[r²SCAN50] SnPb3SeTe2S (#25), ordered, space group Pmm2, 62% unlike pairs (remark: doubtful: it includes the strain energy of another functional's geometry): energy relative to the Pmm2 order with 46% unlike pairs = 0.817 meV/atom